Computed values

| Compound | Symmetry | Method | ΔE_f [eV/atom] |
|---|---|---|---|
| monoclinic Ag16PtSn7Se16S8 | Pm | r²SCAN+rVV10 | -0.23 |
| monoclinic Ba2YCoO5 | P2_1/c | r²SCAN+U | -2.79 |